First-principles data

PBE0-D3(BJ) predicts that the gas-phase reaction Al(MeCp)3 → Al(MeCp)2 + MeCp has a shortest Al-C distance to the leaving ligand in the reactant of 2.030 Å, a longest Al-C distance to the leaving ligand in the reactant of 3.352 Å, a total Wiberg-Mayer bond order to the leaving ligand of 0.84, a relaxed force constant of the bond that breaks of 139 N/m, a Bader charge on the leaving ligand in the reactant of -0.75 e and an electronic dissociation energy to unrelaxed fragments of 341 kJ/mol.